compound; symmetry; system; functional; remark; surface energy σ [J m-2]
ThSi2-type YSi2; I41/amd; (110) surface, 13.8 Å film; HISS; doubtful: it includes the strain energy of another functional's geometry; 0.75
pyrite-type MgTe2(110) surface; #205; film thickness 5.0 Å; PET-OMat-S (machine-learned potential); -; 0.32